Computed values

Formula; Symmetry; Theory; Result
MgMn2As2; P-4m2; r²SCAN; "largest site-resolved magnetic moment 4.00 μB; magnetization 0.00 T; E(lowest non-FM order) − E(FM) -444 meV per magnetic atom"
Sr2CoSbO6; P-1; r²SCAN; "density 6.06 g/cm³; E_hull (compound itself excluded from the hull) 28 meV per atom; E_coh per atom 5.02 eV/atom"
CaMn2Ge2; I4/mmm; GGA-PBE; net magnetic moment μ 0.00 Bohr magnetons per atom
Nb4SiTe4; Pbam; HSE; calculated E_gap 0.00 eV